We ran B3LYP on In₄SbAs₃ (P-43m, no. 215) and found that its calculated maximum gap around the Fermi energy is 0.783 eV and its calculated gap between the highest occupied and lowest unoccupied levels is 0.783 eV.
We ran BLYP on a neutral Nb vacancy in fluorite-type NbH2 (Fm-3m) (24-atom cell) and found that its mean density of states in a window of roughly ±0.4 eV centred on E_F is 0.408 states/eV per atom.
We ran DFT-PBEsol on a Rh₂CdSn(1 1 0) slab (Fm-3m, no. 225) (thickness t = 4.5 Å) (remark: doubtful) and found that its mean density of states in a window of roughly ±0.2 eV centred on E_F is 0.613 states/eV per atom.
When Pb3SSeTe (P3m1) is calculated with HSE06@PBE, the calculated band-gap energy is 0.89 eV.
We ran SCAN on a SiSn(0001) slab (P-6m2, no. 187) (13.9 Å layer with hydrogen surface passivation) and found that its electron affinity χ is 4.03 eV.
We ran HSE06@PBE on the (100) surface of Sr4MgZnN4 (Cmmm) (5.4 Å film) and found that its electron affinity χ is 2.56 eV.
We ran optB88-vdW on a Zn dopant on an In site (Zn_In) in CuAu-ordered AlInAs₂ (on 1 of 8 sublattice sites) (remark: doubtful: it includes the strain energy of another functional's geometry) and found that its substitution energy E_sub is 0.64 eV.
When a neutral Zr vacancy (next to 1 C and 5 N) in Zr3CN2 (I4/mmm) (30-atom cell) is calculated with DFT (r2SCAN), the mean density of states in a window of roughly ±0.4 eV centred on E_F is 0.216 states/eV per atom.